DFT results

| Crystal | Case | Method | Remark | log10 of the site-normalized net reaction rate in s⁻¹ at 150 °C, with competing channels neglected | log10 of the site-normalized net reaction rate in s⁻¹ at 250 °C, with competing channels neglected | log10 of the site-normalized net reaction rate in s⁻¹ at 350 °C, with competing channels neglected |
|---|---|---|---|---|---|---|
| amorphous SiO$_2$ surface bearing 4.1 OH groups per nm² | reaction O-H* + HfCl4 → O-HfCl3* + HCl at a full inhibitor layer of tris(dimethylamino)(methyl)silane (bound by SiMe(NMe2)3 + H* → SiC5H15N2* + C2H7N; 1.4 per nm²), 1.45 nm² surface unit cell, gas-phase pressure of 10 Pa | transition-state theory on r2SCAN+rVV10 | not checked against measurements; one patch of a glass that a learned potential made; the slab has a lower form; with estimated vibrations | 0.3 | 0.3 | 0.3 |
| clean TiN(100) surface | reaction Mo(MeCp)(CO)2(NO) → O* + C8H7MoNO2* (Mo(MeCp)(CO)2(NO) = dicarbonyl(methylcyclopentadienyl)(nitrosyl)molybdenum) at a full inhibitor layer of acetylacetone (enol) (bound by Hacac → C5H7O2* + ½ H2; 3.4 per nm²), 1.78 nm² surface unit cell, gas-phase pressure of 10 Pa | transition-state theory on rev-vdW-DF2//r2SCAN+rVV10 | not checked against measurements; a product has no bond to the surface, and might desorb; its electronic state is in doubt; with estimated vibrations | -23.5 | -19.7 | -17.1 |